Simulation summary

r2SCAN + spin-orbit coupling run on olivine LiInGeO4, hole transport finished: Seebeck coefficient S at T = 900 K and doping concentration 1e+18 cm⁻³ = 822 uV/K, Seebeck coefficient S at T = 900 K and doping concentration 1e+19 cm⁻³ = 624 uV/K, Seebeck coefficient S at T = 900 K and doping concentration 1e+20 cm⁻³ = 426 uV/K, Seebeck coefficient S at T = 900 K and doping concentration 1e+21 cm⁻³ = 232 uV/K
HSE06 + spin-orbit coupling run on Al1 Au1 S2 (R-3m, No. 166), n-type conduction finished: Seebeck coefficient S at T = 900 K and doping concentration 1e+18 cm⁻³ = -593 uV/K, Seebeck coefficient S at T = 900 K and doping concentration 1e+19 cm⁻³ = -395 uV/K, Seebeck coefficient S at T = 900 K and doping concentration 1e+20 cm⁻³ = -205 uV/K, Seebeck coefficient S at T = 900 K and doping concentration 1e+21 cm⁻³ = -65 uV/K
r2SCAN + spin-orbit coupling run on CuGaOS (P21/c), electrons (remark: The undoped crystal's own electrons and holes change the coefficient by 10 μV/K or more up to 10¹⁸ per cm³ at 600 K and up to 10¹⁹ at 900 K, and the second set's often at heavier doping and lower temperature too. Those values hang on the gap, and on giving electrons and holes the same relaxation time. r2SCAN usually makes a gap too narrow. HSE06 gives these bands a gap of 1.33 eV) finished: Seebeck coefficient S at T = 900 K and doping concentration 1e+18 cm⁻³ = -181 uV/K, Seebeck coefficient S at T = 900 K and doping concentration 1e+19 cm⁻³ = -194 uV/K, Seebeck coefficient S at T = 900 K and doping concentration 1e+20 cm⁻³ = -96 uV/K
HSE06 + spin-orbit coupling run on Ga2Te3 (I41md), holes finished: Seebeck coefficient S at T = 900 K and doping concentration 1e+18 cm⁻³ = 583 uV/K, Seebeck coefficient S at T = 900 K and doping concentration 1e+19 cm⁻³ = 388 uV/K, Seebeck coefficient S at T = 900 K and doping concentration 1e+20 cm⁻³ = 215 uV/K, Seebeck coefficient S at T = 900 K and doping concentration 1e+21 cm⁻³ = 89 uV/K
HSE06 + spin-orbit coupling run on AgNbO3 (Cmcm), holes finished: Seebeck coefficient S at T = 900 K and doping concentration 1e+18 cm⁻³ = 874 uV/K, Seebeck coefficient S at T = 900 K and doping concentration 1e+19 cm⁻³ = 675 uV/K, Seebeck coefficient S at T = 900 K and doping concentration 1e+20 cm⁻³ = 477 uV/K, Seebeck coefficient S at T = 900 K and doping concentration 1e+21 cm⁻³ = 283 uV/K
HSE06 + spin-orbit coupling run on Ag1 F6 P1 (Fm-3m, No. 225), n-type conduction finished: Seebeck coefficient S at T = 900 K and doping concentration 1e+18 cm⁻³ = -578 uV/K, Seebeck coefficient S at T = 900 K and doping concentration 1e+19 cm⁻³ = -380 uV/K, Seebeck coefficient S at T = 900 K and doping concentration 1e+20 cm⁻³ = -192 uV/K
r2SCAN + spin-orbit coupling run on Al(SO4)F (C2/c), holes finished: Seebeck coefficient S at T = 900 K and doping concentration 1e+18 cm⁻³ = 826 uV/K, Seebeck coefficient S at T = 900 K and doping concentration 1e+19 cm⁻³ = 627 uV/K, Seebeck coefficient S at T = 900 K and doping concentration 1e+20 cm⁻³ = 429 uV/K, Seebeck coefficient S at T = 900 K and doping concentration 1e+21 cm⁻³ = 234 uV/K
r2SCAN + spin-orbit coupling run on Rb3(B12H12)Br (R-3m), electrons finished: Seebeck coefficient S at T = 900 K and doping concentration 1e+18 cm⁻³ = -531 uV/K, Seebeck coefficient S at T = 900 K and doping concentration 1e+19 cm⁻³ = -335 uV/K, Seebeck coefficient S at T = 900 K and doping concentration 1e+20 cm⁻³ = -156 uV/K